## Zr6ON (space group R32, rhombohedral)
r²SCAN results
magnetic moment per atom: 0.00 μ_B/atom

## Ti4NiBi2 (space group I4/mcm, tetragonal)
r²SCAN results
magnetic moment per atom: 0.00 μ_B/atom

## Nb4N5 (space group I4/m)
r²SCAN+rVV10 results
magnetic moment per atom: 0.00 μ_B/atom

## Ba4GeSiS8 (space group Pmc21, orthorhombic)
r²SCAN results
magnetic moment per atom: 0.00 μ_B/atom

## MgPt (space group P213, cubic)
r²SCAN results
magnetic moment per atom: 0.00 μ_B/atom

## Sr16YCo7Nb8O48 (space group Fm-3m, cubic)
r²SCAN+U results
magnetic moment per atom: 0.00 μ_B/atom

## Ga2SnTe (space group I-42d, tetragonal)
r²SCAN+rVV10 results
magnetic moment per atom: 0.00 μ_B/atom

## Sr4In2N (space group I41/amd, tetragonal)
r²SCAN+rVV10 results
magnetic moment per atom: 0.00 μ_B/atom

## Zn7In16VO32 (space group P-43m)
r²SCANh results
remark: the magnetic order is undecided
magnetic moment per atom: 0.04 μ_B/atom

## Cu8Hg3WSi4Te8Se8 (space group C2, monoclinic)
r²SCAN+rVV10 results
remark: the magnetic order is undecided
magnetic moment per atom: 0.06 μ_B/atom

## ZnIn2TeS3 (space group P3m1)
r²SCAN+rVV10 results
magnetic moment per atom: 0.00 μ_B/atom

## orthorhombic CaTiO3 (space group Pnma)
HSE06 results
magnetic moment per atom: 0.00 μ_B/atom

## Ca7MgMo8O32 (space group I-4)
r²SCANh results
magnetic moment per atom: 0.00 μ_B/atom

## (NH3OH)2C4O4N10·H2O (space group P21, monoclinic)
r²SCAN+rVV10 results
magnetic moment per atom: 0.00 μ_B/atom

## CuInTeS (space group I212121, orthorhombic)
HSE06+D3 results
magnetic moment per atom: 0.00 μ_B/atom

## HgZn15Ti16O48 (space group R3, rhombohedral)
r²SCANh results
magnetic moment per atom: 0.00 μ_B/atom